[r2SCAN] monoclinic ZrO2, interstitial H atom complexed with an interstitial F atom (H_i–F_i), charge +1, C1 symmetry, local vibrational mode: the 2nd highest of 2, a bend or wag of H across its bond to O: harmonic isotopic shift on replacing ¹⁶O with ¹⁸O at a site 0.97 Å from the defect's H = -4.4 cm-1
[r²SCAN-D4//ωB97X-D3(BJ)] electron-impact fragmentation of AsH2(NCO) gas into the cation AsH(NCO)⁺ and the atomic anion H⁻ (remark: not checked against measurements): 0 K thermochemical threshold energy = 10.81 eV
[r²SCAN+rVV10//rev-vdW-DF2] the reaction CHC(C)O* → CC(C)O* + H* on Mo(111) (remark: the same calculation in rev-vdW-DF2 missed its lab check): transition-state energy relative to the adsorbed reactant = 1.25 eV
[r²SCAN-D4//ωB97X-D3(BJ)] gas-phase dissociative ionization e⁻ + SnMe3(iPr) → SnMe3 + iPr⁺ + 2 e⁻ (remark: not checked against measurements): 0 K thermochemical threshold energy = 9.73 eV
[rev-vdW-DF2] C substituting for one Al atom in the top layer of Al/Rh-terminated RhAl(110), C relaxes off the site: Δz of C from the topmost clean-surface atoms (positive outward) = -0.04 Å, off-site displacement of C = 1.19 Å, C–Rh nearest-neighbour distance = 1.92 Å, C–Al nearest-neighbour distance = 2.12 Å, Bader charge on C = -0.75 e, largest host-lattice atomic displacement u_max = 0.36 Å
[rev-vdW-DF2] CH2CCHC(CH2)OH adsorbed on Si-terminated PtSi(011) (axes b < a < c): smallest bond length between C of the adsorbate and Si of the surface = 1.89 Å, maximum C-C bond length within the adsorbate = 1.49 Å, d_C–O of the adsorbed species = 1.37 Å
[LC-ωPBE-D3(BJ)/SMD//B3LYP-D4] Si–O bond cleavage in the gallium silicate cluster model Si(OH)3–OGa(OH)2(H2O) by F⁻ in aqueous solution, 3 further explicit waters, etchant at 1 mol/L, associative path (remark: this method missed its lab check; the change with temperature is unreliable; a lower path may exist; the metal has fewer neighbors than in many solids, so may react far more easily than its film; the metal may hold too few waters; forms with a further bridge, which can be much lower, were left out): common logarithm of the transition-state theory (TST) rate per bond per second in 1 molar etchant at 80 °C = 2.1
[vdW-DF2] AlMe3 adsorbed on bare cubic TaN(100), distorted, coverage 0.65 per nm², intact (remark: the thin slab distorts; the surface is metastable, as it has a lower form): shortest Al_ads–N_surf bond distance = 1.95 Å
[HSE06-D3(BJ)//r²SCAN+rVV10] beta-ZrF4 (100), reaction Zr* + 4 F* + Si(CH3)3(OCH3)(g) → Zr vacancy + ZrF3(OCH3)(g) + SiF(CH3)3(g) at a top Zr atom (originally bonded to 6 F), 1.54 nm² cell (remark: r2SCAN+rVV10 missed its lab check on which materials etch): overall reaction energy per atom removed = 2.91 eV
[rev-vdW-DF2] CHC on the (111) surface of rhodium precovered with 4.0 iodine atoms per nm², 1.01 nm² cell: net atoms-in-molecules (AIM) charge of the adsorbate = -0.46 e, work function change upon adsorption, ΔΦ = -0.04 eV, upper end of the adsorbate's harmonic vibrational spectrum = 3051 cm-1
[DD-PBE0] O-site F dopant in low-density a-InGaZnO4 (4.75 g/cc), at an O site originally bonded to Ga at 1.82 Å, In at 2.15 Å, In at 2.16 Å, Fermi level at the conduction band minimum, against ½F2 and ½O2 (remark: a learned potential made the glass; not checked against measurements; one site in one model; includes a lasting rearrangement of the glass): formation energy in charge state -1 = -0.86 eV
[LC-ωPBE-D3(BJ)/SMD//B3LYP-D4] aqueous-phase Si–H bond breaking induced by OH⁻ in the Si(GeH3)F2–H cluster representing SiGe, 3 further explicit waters, etchant at 1 mol/L, associative path (remark: this method missed its lab check): Gibbs free energy of the reactant complex relative to the separated reactants at 25 °C = 35.7 kJ mol⁻¹, Gibbs free energy of the first intermediate (adduct) relative to the separated reactants at 25 °C = -54.8 kJ mol⁻¹, Gibbs free energy of TS2 (Si–H bond cleavage) relative to the separated reactants at 25 °C = 24.8 kJ mol⁻¹, Gibbs free energy of the second intermediate (bond cleaved, new group on the central atom) relative to the separated reactants at 25 °C = 19.5 kJ mol⁻¹, Gibbs free energy change from the separated reactants to the product complex at 25 °C = -136.5 kJ mol⁻¹
[PBEsol ΔSCF on HSE06 geometries] amorphous InGaZnO4 with an amorphous Al2O3 overlayer, Ga atom (bonded to 4 O at 1.81 to 1.92 Å; 3.4 Å into the amorphous InGaZnO4 from the interface) in a stack (remark: atoms' shifts narrowly missed their lab check; one small model of the interface): Ga 2p chemical shift from the average binding energy in the bulk-like region of the amorphous InGaZnO4 = -0.13 eV, initial-state contribution to the Ga 2p core-level shift relative to the mean line inside the amorphous InGaZnO4 = -0.12 eV, Ga 2p final-state shift vs. the mean BE inside the a-InGaZnO4 layer = -0.01 eV
[HSE06 on r²SCAN+rVV10 geometries] ZrO2 in the tetragonal P42/nmc structure with Y replacing 6.25% of the cations, charge-balanced by vacancies on 1.56% of the O sites, stress-free, one quasi-random Zr30Y2O63 cell (remark: not checked against measurements): calculated VBM–CBM gap (counting any defect levels) = 5.7 eV
[r²SCAN+rVV10] slab model of the antipolar orthorhombic Pbca Hf0.5Zr0.5O2 (100) surface (free-standing, 6 cation layers), indexed on a 10.0 × 5.2 × 5.1 Å cell, Hf and Zr in alternate planes, with 2 H2O taken up on each face per 27 Å² cell (remark: not checked against measurements): average cation Bader charge in cation layer 1 from the surface (averaged over both surfaces) = 2.68 e, average cation Bader charge in cation layer 2 from the surface (averaged over both surfaces) = 2.67 e, average cation Bader charge in cation layer 3 from the surface (averaged over both surfaces) = 2.67 e
[CCSD(T)//ωB97X-D3(BJ)] gaseous SeHBr, name: bromohydridoselenium (remark: not checked against measurements): vertical ionization potential = 9.33 eV, IE_ad = 9.29 eV, electron affinity at the fixed neutral geometry = 0.57 eV, AEA = 1.79 eV, vertical photodetachment energy of the anion = 2.77 eV